Relaxed structures from a DFT study of interstitial Be at the Ga core of the 90° Shockley partial in GaAs (F-43m)

They can include metastable forms and reference structures, such as a clean host or a free molecule. Learned potentials proposed many of the starting structures, and made any amorphous part.

The defect in the dipole's cell (As288BeGa288, charge -2), relaxed in r2SCAN:
577
Lattice="19.6274 -19.6999 0.0151 21.968 19.6999 -0.0305 0 0 16.0337" pbc="T T T"
As 20.426 -16.824 0.015
Ga 22.715 -15.992 0.017
As 15.673 -13.542 0.013
As 22.618 -13.534 0.015
Ga 17.989 -12.709 0.016
Ga 24.9 -12.672 0.01
As 10.969 -10.268 0.022
As 17.959 -10.247 0.014
As 24.873 -10.229 0.01
Ga 20.279 -9.431 0.014
Ga 27.177 -9.423 0
As 20.312 -6.974 0.016
As 27.197 -6.981 0.013
Ga 29.5 -6.184 0.029
Ga 8.589 -6.119 0.021
Ga 15.691 -6.139 0.006
Ga 22.63 -6.147 0.014
As 8.498 -3.661 0.022
As 15.819 -3.681 0
As 22.744 -3.693 0.017
As 29.546 -3.741 0.026
Ga 3.806 -2.866 0.018
Ga 18.181 -2.869 0.009
Ga 25.061 -2.856 0.005
As 18.519 -0.424 0.009
As 25.372 -0.415 0.005
Ga 1.118 0.417 0.029
Ga 20.842 0.42 -0.001
As 28.127 2.818 0.005
As 35.436 2.815 0.002
As 21.134 2.869 0.01
As 14.353 3.004 0.005
Ga 23.471 3.699 0.008
Ga 37.74 3.701 -0.012
Ga 16.637 3.751 0.01
As 30.584 6.072 0.022
As 16.707 6.185 0.012
As 23.578 6.158 0.008
Ga 32.918 6.934 -0.006
Ga 19.001 6.991 0.005
Ga 25.909 6.974 0.012
As 12.126 9.423 -0.009
As 19.019 9.437 0.004
As 25.941 9.436 0.004
Ga 14.425 10.214 0.024
Ga 21.316 10.263 -0.002
Ga 28.268 10.256 0.01
As 21.277 12.717 -0.01
As 28.241 12.722 -0.004
Ga 16.684 13.469 -0.01
Ga 23.578 13.543 -0.01
As 23.472 15.997 -0.02
Ga 18.848 16.796 -0.017
As 3.457 -0.413 0.085
Ga 7.912 0.399 0.062
Ga 30.538 3.567 0.053
As 14.401 12.648 0.053
Ga 31.857 -3.027 0.175
Ga 13.884 0.622 0.279
As 32.373 -0.637 0.635
Ga 11.645 0.605 1.32
As 34.679 -0.613 1.715
Ga 12.17 -6.057 1.948
As 12.235 -3.573 1.851
As 10.965 2.928 1.907
As 16.979 -16.821 2.012
Ga 19.278 -15.984 2.02
As 19.163 -13.53 2.017
As 26.041 -13.502 1.998
Ga 14.457 -12.76 2.015
Ga 21.468 -12.71 2.017
As 14.458 -10.276 2.009
As 21.432 -10.255 2.015
As 28.301 -10.254 1.998
Ga 30.612 -9.502 2.012
Ga 9.809 -9.398 2.03
Ga 16.788 -9.433 2.021
Ga 23.734 -9.424 2.016
As 30.601 -7.079 2.015
As 16.826 -6.961 2.029
As 23.761 -6.974 2.016
As 9.821 -6.903 2.02
Ga 19.165 -6.151 2.023
Ga 26.068 -6.159 2.012
As 5.021 -3.67 2.03
As 19.289 -3.691 2.031
As 26.156 -3.708 2.01
Ga 35.095 -3.024 1.988
Ga 21.627 -2.858 2.02
Ga 28.465 -2.911 2.022
Ga 14.677 -2.806 1.986
As 28.702 -0.454 1.951
As 21.917 -0.408 2.025
Ga 17.492 0.411 2.042
Ga 24.255 0.431 1.994
Ga 39.304 0.429 1.984
As 4.234 2.874 2.006
As 17.711 2.867 2.015
As 24.615 2.875 2.016
Ga 34.133 3.555 1.995
Ga 20.015 3.696 2.018
Ga 26.994 3.67 2.013
Ga 6.487 3.757 1.97
Ga 13.206 3.824 1.984
As 27.075 6.142 2.016
As 34.086 6.061 1.992
As 13.264 6.243 2.011
As 20.124 6.153 2.011
Ga 29.428 6.93 2.03
Ga 8.7 7.016 1.955
Ga 15.571 6.985 2.015
Ga 22.433 6.984 2.012
As 15.578 9.418 2.022
As 22.468 9.443 2.005
As 29.455 9.423 2.013
Ga 17.868 10.24 2.01
Ga 24.782 10.271 2.006
As 17.831 12.684 2.003
As 24.756 12.732 1.998
Ga 20.115 13.521 1.997
Ga 27.073 13.568 2.002
As 20.011 15.972 1.983
Ga 22.287 16.814 1.984
As 21.984 19.273 1.997
Ga 32.89 -6.301 2.102
Ga 7.34 -2.794 2.069
As 15.201 -0.395 2.078
Ga 4.652 0.425 2.073
As 31.683 2.747 2.106
As 32.85 -3.878 2.202
As 7.034 -0.338 2.208
Ga 30.978 0.364 2.374
As 11.763 -0.373 3.653
Ga 35.695 0.401 3.837
Ga 11.178 -2.767 3.91
As 38.088 -0.431 3.906
Ga 27.64 0.389 3.947
Ga 9.855 3.803 3.936
As 20.435 -16.822 4.024
Ga 22.725 -15.992 4.028
As 15.667 -13.55 4.016
As 22.612 -13.541 4.022
Ga 17.988 -12.72 4.019
Ga 24.902 -12.714 4.015
As 10.972 -10.272 4.027
As 17.962 -10.259 4.019
As 24.858 -10.269 4.017
Ga 27.154 -9.468 4.006
Ga 13.299 -9.407 4.004
Ga 20.281 -9.438 4.02
As 20.317 -6.981 4.021
As 27.15 -7.038 4.016
As 13.32 -6.921 3.98
Ga 29.462 -6.325 4.017
Ga 15.667 -6.102 4.033
Ga 22.633 -6.149 4.02
Ga 8.665 -6.009 4.031
As 29.445 -3.915 4.009
As 36.233 -3.766 4.011
As 22.751 -3.696 4.02
As 15.762 -3.629 4.045
As 8.69 -3.499 4.037
Ga 3.784 -2.877 4.024
Ga 25.068 -2.871 4.014
Ga 18.148 -2.848 4.033
As 3.456 -0.42 4.031
As 25.327 -0.418 4.01
Ga 1.138 0.423 4.009
As 28.135 2.823 4.039
As 35.408 2.846 3.98
As 14.278 2.878 3.975
As 21.142 2.875 4.026
As 7.57 2.999 4
Ga 16.578 3.682 4.013
Ga 23.476 3.707 4.018
Ga 37.742 3.689 3.975
As 16.679 6.134 4.016
As 9.842 6.234 3.953
As 23.588 6.169 4.016
Ga 32.929 6.932 4.005
Ga 12.135 7.015 4.019
Ga 18.978 6.96 4.015
Ga 25.92 6.99 4.014
As 12.125 9.441 4.02
As 19.009 9.412 4.01
As 25.962 9.46 4.008
Ga 14.437 10.191 4.035
Ga 21.306 10.249 4.01
Ga 28.294 10.297 4.008
As 21.271 12.704 4.001
As 28.298 12.783 4
Ga 16.685 13.485 4.01
Ga 23.57 13.532 4
As 23.458 15.986 3.991
Ga 18.849 16.817 3.973
As 18.504 -0.404 4.093
Ga 14.06 0.404 4.079
Ga 20.843 0.424 4.057
Ga 30.562 3.592 4.108
As 30.585 6.086 4.062
As 14.422 12.615 4.062
Ga 31.664 -3.051 4.202
Ga 8.068 0.609 4.293
As 31.137 -0.647 4.698
Ga 10.303 0.589 5.333
As 28.869 -0.616 5.804
As 34.802 -0.48 5.882
Ga 39.241 0.414 5.933
As 10.936 2.918 5.916
As 16.951 -16.829 6.016
Ga 19.26 -15.998 6.025
As 19.152 -13.541 6.028
As 26.037 -13.494 6.034
Ga 14.498 -12.714 6.021
Ga 21.46 -12.72 6.028
As 21.424 -10.264 6.027
As 14.477 -10.245 6.01
As 28.302 -10.249 6.011
Ga 30.606 -9.474 6.038
Ga 9.804 -9.414 6.033
Ga 16.805 -9.425 6.022
Ga 23.726 -9.436 6.021
As 16.842 -6.963 6.02
As 23.75 -6.987 6.026
As 30.597 -7.048 6.045
As 9.806 -6.925 6.033
Ga 19.179 -6.15 6.026
Ga 26.058 -6.192 6.025
Ga 12.153 -6.105 5.998
As 4.998 -3.699 6.02
As 19.31 -3.695 6.022
As 26.124 -3.747 6.027
As 12.213 -3.631 5.979
Ga 28.429 -3.019 6.002
Ga 21.65 -2.862 6.029
Ga 35.074 -2.943 5.996
Ga 7.304 -2.814 6.026
As 21.977 -0.415 6.041
Ga 24.298 0.434 6.034
As 4.228 2.88 6.022
As 17.696 2.892 6.034
As 24.613 2.881 6.027
Ga 13.23 3.702 6.003
Ga 20.015 3.699 6.028
Ga 26.974 3.69 6.018
Ga 34.224 3.674 6.026
Ga 6.489 3.767 6.024
As 34.146 6.141 6.007
As 13.253 6.156 6.01
As 20.122 6.156 6.022
As 27.068 6.154 6.022
Ga 8.702 7.016 5.97
Ga 15.552 6.951 6.021
Ga 22.434 6.98 6.02
Ga 29.412 6.964 6.039
As 15.576 9.387 6.03
As 22.466 9.437 6.014
As 29.443 9.441 6.019
Ga 17.865 10.223 6.013
Ga 24.78 10.258 6.013
As 17.837 12.669 6.003
As 24.747 12.717 6.004
Ga 20.113 13.53 6
Ga 27.062 13.546 6
As 20.006 15.987 5.984
Ga 22.285 16.827 5.991
As 21.975 19.286 5.971
Ga 32.899 -6.296 6.071
As 32.866 -3.869 6.125
Ga 14.623 -2.752 6.081
As 6.764 -0.398 6.113
Ga 4.481 0.418 6.068
Ga 17.363 0.454 6.093
As 31.899 2.811 6.116
As 14.951 -0.244 6.264
Ga 32.558 0.417 6.352
As 10.201 -0.387 7.649
Ga 10.814 -2.826 7.908
Ga 35.902 0.361 7.886
Ga 9.863 3.792 7.92
As 20.423 -16.824 8.033
Ga 22.713 -15.993 8.036
As 15.67 -13.542 8.031
As 22.616 -13.535 8.033
Ga 17.988 -12.712 8.035
Ga 24.897 -12.671 8.027
As 10.974 -10.265 8.04
As 17.961 -10.249 8.033
As 24.871 -10.229 8.028
Ga 13.308 -9.428 8.02
Ga 20.281 -9.431 8.033
Ga 27.176 -9.425 8.017
As 13.338 -6.958 8
As 20.319 -6.972 8.035
As 27.196 -6.981 8.031
Ga 29.503 -6.191 8.048
Ga 8.581 -6.135 8.041
Ga 15.686 -6.142 8.027
Ga 22.64 -6.145 8.035
As 36.226 -3.787 7.989
As 8.485 -3.676 8.045
As 15.826 -3.683 8.021
As 22.765 -3.687 8.037
As 29.556 -3.743 8.042
Ga 3.806 -2.864 8.035
Ga 18.19 -2.864 8.031
Ga 25.093 -2.86 8.039
Ga 13.039 -1.161 8.043
As 18.548 -0.421 8.038
As 25.501 -0.418 7.972
As 38.219 -0.438 7.97
Ga 1.107 0.417 8.042
Ga 20.873 0.418 8.037
Ga 27.9 0.411 7.973
As 35.431 2.81 8.01
As 7.619 2.904 8.011
As 21.142 2.871 8.033
As 28.181 2.855 7.997
As 14.342 2.971 8.043
Ga 23.476 3.7 8.034
Ga 37.738 3.696 8.006
Ga 16.614 3.761 8.036
As 30.592 6.106 8.031
As 9.833 6.223 7.97
As 16.705 6.192 8.032
As 23.579 6.158 8.028
Ga 32.933 6.945 8.016
Ga 12.133 6.997 8.005
Ga 18.999 6.996 8.025
Ga 25.911 6.967 8.032
As 12.124 9.426 8.018
As 19.018 9.442 8.024
As 25.939 9.43 8.022
Ga 14.433 10.189 8.03
Ga 21.316 10.267 8.017
Ga 28.264 10.25 8.029
As 14.415 12.613 8.048
As 21.276 12.721 8.008
As 28.234 12.716 8.015
Ga 16.685 13.473 7.999
Ga 23.578 13.545 8.008
As 23.471 16 7.997
Ga 18.846 16.8 7.99
As 3.45 -0.412 8.101
Ga 7.905 0.433 8.093
Ga 30.586 3.621 8.075
Ga 31.875 -3.027 8.18
Be 14.16 0.829 8.354
As 32.403 -0.633 8.568
Ga 11.745 0.733 9.292
As 34.695 -0.613 9.767
As 12.209 -3.653 9.906
As 10.969 2.989 9.917
As 16.969 -16.824 10.032
Ga 19.27 -15.987 10.039
As 19.161 -13.532 10.036
As 26.038 -13.493 10.018
Ga 14.458 -12.759 10.037
Ga 21.467 -12.709 10.036
As 14.459 -10.274 10.032
As 21.436 -10.254 10.035
As 28.297 -10.245 10.019
Ga 30.602 -9.481 10.036
Ga 16.79 -9.434 10.04
Ga 23.738 -9.419 10.037
As 30.592 -7.056 10.049
As 16.832 -6.963 10.044
As 23.773 -6.969 10.037
As 9.802 -6.931 10.041
Ga 12.152 -6.119 9.994
Ga 19.172 -6.148 10.04
Ga 26.08 -6.148 10.037
As 5.018 -3.669 10.049
As 19.305 -3.688 10.048
As 26.187 -3.697 10.043
Ga 35.089 -3.029 10.005
Ga 21.651 -2.854 10.043
Ga 14.657 -2.782 9.983
As 28.786 -0.451 10.05
As 21.997 -0.409 10.037
As 15.169 -0.32 10.011
Ga 24.374 0.414 10.018
Ga 39.275 0.422 9.995
As 4.232 2.876 10.025
As 17.712 2.876 10.028
As 24.64 2.867 10.027
Ga 34.128 3.546 10.016
Ga 27.017 3.649 10.045
Ga 20.016 3.702 10.034
Ga 6.482 3.768 9.994
Ga 13.222 3.853 10.003
As 27.083 6.125 10.029
As 34.093 6.057 10.011
As 20.124 6.157 10.029
As 13.27 6.266 10.032
Ga 8.696 7.025 9.975
Ga 15.577 6.999 10.037
Ga 22.434 6.986 10.031
As 15.579 9.429 10.045
As 22.467 9.445 10.024
As 29.448 9.415 10.031
Ga 17.867 10.251 10.027
Ga 24.782 10.27 10.024
As 17.826 12.696 10.02
As 24.754 12.732 10.016
Ga 20.11 13.529 10.012
Ga 27.072 13.568 10.022
As 20.002 15.978 9.998
Ga 22.279 16.817 9.998
As 21.965 19.274 10.003
Ga 9.801 -9.418 10.05
Ga 32.901 -6.342 10.082
Ga 28.504 -2.902 10.061
Ga 7.337 -2.794 10.088
Ga 4.648 0.427 10.089
Ga 17.487 0.418 10.05
As 31.686 2.772 10.103
Ga 29.431 6.927 10.055
As 32.873 -3.947 10.167
As 7.035 -0.336 10.228
Ga 31.063 0.37 10.32
As 11.746 -0.359 11.62
Ga 11.176 -2.753 11.935
As 38.105 -0.429 11.947
Ga 35.69 0.362 11.903
As 20.433 -16.821 12.041
Ga 22.723 -15.988 12.046
As 15.663 -13.56 12.036
As 22.616 -13.534 12.04
Ga 17.983 -12.723 12.039
Ga 24.906 -12.7 12.038
As 10.974 -10.279 12.047
As 17.963 -10.261 12.038
As 24.871 -10.251 12.038
Ga 13.299 -9.414 12.035
Ga 20.283 -9.436 12.038
Ga 27.167 -9.435 12.029
As 20.325 -6.978 12.038
As 27.181 -6.998 12.041
As 13.321 -6.929 12.021
Ga 15.666 -6.1 12.039
Ga 22.643 -6.142 12.041
Ga 8.663 -6.01 12.05
As 36.226 -3.755 12.038
As 22.775 -3.69 12.041
As 15.757 -3.625 12.042
Ga 3.777 -2.877 12.041
Ga 18.146 -2.846 12.042
As 3.445 -0.42 12.041
Ga 1.125 0.422 12.018
Ga 20.854 0.419 12.05
As 35.388 2.819 12.007
As 14.277 2.88 11.988
As 21.148 2.871 12.032
As 7.569 3.001 12.017
Ga 16.576 3.684 12.027
Ga 23.487 3.696 12.033
Ga 37.717 3.675 11.998
Ga 9.849 3.816 11.966
As 16.678 6.14 12.036
As 9.841 6.246 11.971
As 23.591 6.161 12.028
Ga 32.931 6.923 12.027
Ga 12.132 7.035 12.034
Ga 18.977 6.964 12.032
Ga 25.924 6.981 12.028
As 19.006 9.416 12.027
As 12.123 9.459 12.037
As 25.963 9.454 12.023
Ga 21.303 10.252 12.027
Ga 28.294 10.293 12.029
As 21.266 12.707 12.018
As 28.297 12.78 12.02
Ga 16.677 13.5 12.029
Ga 23.565 13.533 12.016
As 23.45 15.987 12.006
Ga 18.845 16.824 11.994
Ga 29.481 -6.212 12.051
As 29.505 -3.786 12.081
As 8.689 -3.499 12.054
Ga 31.774 -2.982 12.14
Ga 25.1 -2.856 12.056
As 32.282 -0.646 12.09
As 18.5 -0.404 12.096
As 25.432 -0.416 12.051
Ga 14.038 0.402 12.051
As 28.15 2.818 12.07
Ga 30.557 3.585 12.127
As 30.591 6.081 12.079
Ga 14.436 10.209 12.058
As 14.415 12.63 12.082
Ga 27.803 0.353 12.162
Ga 8.073 0.611 12.315
Ga 10.317 0.595 13.342
As 10.94 2.921 13.933
As 16.949 -16.833 14.035
Ga 19.256 -15.998 14.042
As 19.154 -13.539 14.045
Ga 14.485 -12.732 14.041
Ga 21.462 -12.715 14.045
As 14.474 -10.26 14.033
As 21.431 -10.257 14.045
As 28.306 -10.243 14.03
Ga 9.81 -9.404 14.048
Ga 16.8 -9.426 14.037
Ga 23.734 -9.42 14.039
As 16.839 -6.962 14.03
As 23.768 -6.97 14.046
As 9.82 -6.909 14.05
Ga 19.176 -6.151 14.038
Ga 12.165 -6.057 14.029
Ga 26.077 -6.148 14.046
As 4.994 -3.701 14.035
As 19.303 -3.696 14.032
As 12.219 -3.565 14.025
Ga 21.643 -2.863 14.037
Ga 35.087 -2.91 14.035
Ga 7.299 -2.814 14.036
As 34.824 -0.464 14.001
As 21.963 -0.416 14.042
Ga 24.29 0.423 14.031
Ga 39.261 0.409 13.958
As 4.23 2.882 14.037
As 17.688 2.865 14.038
As 24.617 2.875 14.042
Ga 34.187 3.628 14.046
Ga 13.228 3.723 14.002
Ga 20.009 3.685 14.033
Ga 26.983 3.693 14.047
Ga 6.493 3.764 14.045
As 20.119 6.145 14.034
As 34.133 6.11 14.03
As 13.252 6.171 14.02
As 27.07 6.158 14.041
Ga 8.704 7.019 13.993
Ga 15.552 6.963 14.041
Ga 22.432 6.972 14.031
As 22.464 9.432 14.028
As 29.45 9.44 14.039
Ga 17.863 10.228 14.03
Ga 24.779 10.255 14.026
As 17.831 12.672 14.021
As 24.745 12.714 14.018
Ga 20.109 13.531 14.02
Ga 27.06 13.544 14.017
As 20.002 15.986 14.004
Ga 22.281 16.825 14.01
As 21.99 19.286 13.996
As 26.041 -13.495 14.052
Ga 30.605 -9.452 14.052
As 30.601 -7.025 14.059
Ga 32.898 -6.254 14.097
As 32.869 -3.834 14.141
As 26.185 -3.705 14.06
Ga 14.63 -2.775 14.078
Ga 28.468 -2.803 14.064
As 29.075 -0.459 14.071
As 6.751 -0.401 14.118
Ga 4.472 0.418 14.077
Ga 17.311 0.42 14.096
As 31.853 2.76 14.132
Ga 29.418 6.957 14.059
As 15.571 9.402 14.056
As 14.916 -0.325 14.21
Ga 32.391 0.32 14.287
As 10.203 -0.386 15.66
Ga 10.809 -2.776 15.933
Ga 27.732 0.358 15.893
Ga 35.966 0.386 15.925
Ga 13.301 -9.428 16.034
As 13.344 -6.951 16.012
As 36.23 -3.796 16.015
As 38.258 -0.44 16.009
As 7.625 2.882 16.025
Ga 9.87 3.772 15.953
As 9.837 6.208 15.988
Ga 12.133 6.993 16.019
